Simulation summary

compound & symmetry & system & functional & remark & result \\
\hline
ZnInGaO4 & R3m & Si on Zn's site, ordered model, charge +2, no free-carrier scattering, 1e20 defects/cm³ & r²SCAN + T-matrix and Boltzmann transport & this method missed its lab check on dopants that give free carriers; the defect's scattering is probably a little low; the real, disordered material conducts heat much less well & lattice thermal conductivity perpendicular to the c axis at 300 K 19.7 W/(m K); phonon thermal conductivity parallel to the c-axis at T = 300 K 14.3 W/(m K) \\
wurtzite aluminum nitride & P6$_3$mc, #186 & substitutional arsenic impurity at the aluminum site, off-site As, q = -2, direction-averaged, carrier scattering not included & r²SCAN + T-matrix and Boltzmann transport & this method missed its lab check on dopants that give free carriers; the defect's scattering is probably a little low & 300 K lattice thermal conductivity at a defect density of 1E17 cm-3 342 W/(m K); 300 K lattice thermal conductivity at a defect density of 1E18 cm-3 323 W/(m K); phonon contribution to the thermal conductivity at 300 K with 1 × 10¹⁹ defects per cm³ 231 W/(m K); κ$_{ph}$ (T = 300 K, N$_{def}$ = 1 × 10²⁰ cm⁻³) 92.8 W/(m K) \\
bixbyite indium oxide & - & substitutional germanium impurity at the indium site, S$_6$ site of the In sublattice, net charge +1, 1x10^20 defects per cm^3, ignoring scattering by free electrons and holes & r²SCAN + T-matrix and Boltzmann transport & this method missed its lab check on dopants that give free carriers & κ$_{lat}$ at 300 K with the defects modeled as pure mass disorder 13.2 W/(m K) \\
4H-silicon carbide & - & substitutional cobalt impurity at the carbon site, polytype 4H, site C(k), defect charge -1, Co relaxed off-site (akin to interstitial + adjacent vacancy), scattering by free carriers excluded, direction-averaged & PBEsol (partly with r²SCAN force constants) + T-matrix and Boltzmann transport & the same calculation in r2SCAN missed its lab check on dopants that give free carriers; the defect's scattering is probably a little low; rough, as it's largely extrapolated to long waves; from a small supercell, whose images affect the defect strongly & k$_L$ (300 K, defect conc. 1e21 cm⁻³) 47.6 W/(m K) \\
diamond (carbon) & - & substitutional cerium atom, electrically neutral, 1x10^20 defects/cc & HSE06 (partly with r²SCAN force constants) + T-matrix and Boltzmann transport & the same calculation in r2SCAN missed its lab check; from a small supercell, whose images affect the defect strongly & κ$_{lat}$ at 300 K with the defects modeled as pure mass disorder 547 W/(m K); κ$_L$ (300 K, defect IFC perturbation only) 590 W/(m K) \\
α-Al2O3 & R-3c & S on O's site, neutral, 1e20 defects/cm³ & r²SCAN + T-matrix and Boltzmann transport & this method missed its lab check & lattice thermal conductivity perpendicular to the c axis at 300 K 33.1 W/(m K); phonon thermal conductivity parallel to the c-axis at T = 300 K 34.5 W/(m K) \\
zinc blende Ge$_{0.5}$Si$_{0.5}$ & - & substitutional bromine impurity at the germanium site, ordered structure, +1 charge state, defect concentration 1×10²⁰ cm⁻³, electron-phonon scattering neglected & HSE06 (partly with r²SCAN force constants) + T-matrix and Boltzmann transport & the same calculation in r2SCAN missed its lab check on dopants that give free carriers; rough, as its electronic state depends on the k-points; the real, disordered material conducts heat much less well; rough, as an atom is too loosely held to be harmonic & κ$_{lat}$ at 300 K with the defects modeled as pure mass disorder 130 W/(m K); κ$_L$ (300 K, defect IFC perturbation only) 36.5 W/(m K) \\
corundum-type gallium oxide & - & substitutional boron impurity at the gallium site, neutral charge state, relaxed off-site B, defect density 1e20 cm^-3 & PBEsol (partly with r²SCAN force constants) + T-matrix and Boltzmann transport & the same calculation in r2SCAN missed its lab check; the change in the bonds probably reaches beyond the atoms calculated & lattice thermal conductivity perpendicular to the c axis at 300 K 12.8 W/(m K); phonon thermal conductivity parallel to the c-axis at T = 300 K 13.1 W/(m K) \\
MgO & Fm-3m & Br on O's site, charge +1, no free-carrier scattering & r²SCAN + T-matrix and Boltzmann transport & this method missed its lab check on dopants that give free carriers; the defect's scattering is probably a little low & 300 K lattice thermal conductivity at a defect density of 1E17 cm-3 53.7 W/(m K); 300 K lattice thermal conductivity at a defect density of 1E18 cm-3 53.4 W/(m K); phonon contribution to the thermal conductivity at 300 K with 1 × 10¹⁹ defects per cm³ 50.6 W/(m K); κ$_{ph}$ (T = 300 K, N$_{def}$ = 1 × 10²⁰ cm⁻³) 37.7 W/(m K); k$_L$ (300 K, defect conc. 1e21 cm⁻³) 18.2 W/(m K) \\
cubic gallium arsenide & - & interstitial zinc, net charge +2 per defect, number density 1 x 10^20/cm^3, scattering by free charge carriers excluded & PBEsol (partly with r²SCAN force constants) + T-matrix and Boltzmann transport & the same calculation in r2SCAN missed its lab check on dopants that give free carriers; the defect's scattering is probably a little low & κ$_{lat}$ at 300 K with boundary scattering (L = 20 nm) 4.58 W/(m K); κ$_{lat}$ at 300 K with boundary scattering (L = 100 nm) 8.40 W/(m K); κ$_{lat}$ at 300 K with boundary scattering (L = 1000 nm) 14.3 W/(m K) \\
wurtzite gallium nitride & P6$_3$mc, #186 & substitutional lithium impurity at the gallium site, defect charge -2, conc. 1E20 cm-3, w/o free-carrier scattering, directional avg. & r²SCAN + T-matrix and Boltzmann transport & this method missed its lab check on dopants that give free carriers & κ$_{lat}$ at 300 K with the defects modeled as pure mass disorder 163 W/(m K) \\
zinc-blende GaP & F-43m & Mg on Ga's site, charge -1, no free-carrier scattering, 1e20 defects/cm³ & PBEsol (partly with r²SCAN force constants) + T-matrix and Boltzmann transport & the same calculation in r2SCAN missed its lab check on dopants that give free carriers; the defect's scattering is probably a little low & κ$_{lat}$ at 300 K with boundary scattering (L = 20 nm) 7.02 W/(m K); κ$_{lat}$ at 300 K with boundary scattering (L = 100 nm) 15.9 W/(m K); κ$_{lat}$ at 300 K with boundary scattering (L = 1000 nm) 32.3 W/(m K) \\
β-silicon nitride & P6$_3$/m, #176 & substitutional lanthanum impurity at the silicon site, q = -1, La relaxed into a vacancy–La_i-like complex, phonon–electron scattering omitted, n$_{def}$ = 1 × 10^20 cm^-3, directional avg. & PBEsol (partly with r²SCAN force constants) + T-matrix and Boltzmann transport & the same calculation in r2SCAN missed its lab check on dopants that give free carriers; the defect's scattering is probably a little low; this method makes the pure crystal's conductivity far too high & κ$_{lat}$ at 300 K with boundary scattering (L = 20 nm) 13.9 W/(m K); κ$_{lat}$ at 300 K with boundary scattering (L = 100 nm) 23.1 W/(m K); κ$_{lat}$ at 300 K with boundary scattering (L = 1000 nm) 33.1 W/(m K) \\
monoclinic HfO2 & P21/c & F on O's site, threefold O site, charge +1, no free-carrier scattering, averaged over directions & r²SCAN + T-matrix and Boltzmann transport & this method missed its lab check on dopants that give free carriers; the defect's scattering is probably a little low; the host's anharmonic force constants fit less well than usual & 300 K lattice thermal conductivity at a defect density of 1E17 cm-3 13.0 W/(m K); 300 K lattice thermal conductivity at a defect density of 1E18 cm-3 13.0 W/(m K); phonon contribution to the thermal conductivity at 300 K with 1 × 10¹⁹ defects per cm³ 13.0 W/(m K); κ$_{ph}$ (T = 300 K, N$_{def}$ = 1 × 10²⁰ cm⁻³) 12.5 W/(m K); k$_L$ (300 K, defect conc. 1e21 cm⁻³) 9.96 W/(m K) \\
cubic boron nitride & - & substitutional antimony impurity at the boron site, net charge +2 per defect, number density 1 x 10^20/cm^3, scattering by free charge carriers excluded & HSE06 (partly with r²SCAN force constants) + T-matrix and Boltzmann transport & the same calculation in r2SCAN missed its lab check on dopants that give free carriers; the defect's scattering is probably a little low; from a small supercell, whose images affect the defect strongly & κ$_{lat}$ at 300 K with boundary scattering (L = 20 nm) 57.4 W/(m K); κ$_{lat}$ at 300 K with boundary scattering (L = 100 nm) 139 W/(m K); κ$_{lat}$ at 300 K with boundary scattering (L = 1000 nm) 227 W/(m K) \\